Calculated properties

We ran AFQMC on Al3BN3P (Amm2) and found that its cohesive energy is 5.411 eV/atom.
When Bi2Sr2Zn (Cmc21) is calculated with PBEsol, the lowest optical phonon at the zone centre (negative if imaginary) is 43.20 cm⁻¹.